Calculated properties

* zinc peroxide (ZnO$_2$) (space group Pa-3), $\mathrm{Zr_{Zn}}$ defect, 1/16 substitution: r²SCAN total spin magnetic moment of the cell 2 Bohr magnetons, largest atomic spin magnetic moment 0.178 Bohr magnetons
* Ti4Pt3NiGe4 (space group R3m), neutral Ge vacancy (site 2 of 4), 36-atom cell: PBEsol (remark: doubtful: the moment doesn't fit the electron count, so bands are partly filled on this k-mesh) total spin magnetic moment of the cell 0.819 Bohr magnetons, largest atomic spin magnetic moment 0.107 Bohr magnetons